Simulation summary

[r2SCAN] ZrO₂ with a Mg₃Ru overlayer (remark: a learned potential made the glass; this method failed a lab check: effective work function on HfO₂): effective work function = 3.52 eV
[r2SCAN] HfO₂ with an In₃Hf overlayer (remark: a learned potential made the glass): work function of the metal surface exposed by separating the interface = 3.99 eV, unrelaxed work of adhesion = 0.922 J m-2
[r2SCAN] o-Fe₃B: magnetic moment = 1.8 μB/atom
[r2SCAN+rVV10] Al(111) on an Al₂O₃(0001) (corundum structure) substrate: film–substrate separation = 2.19 Å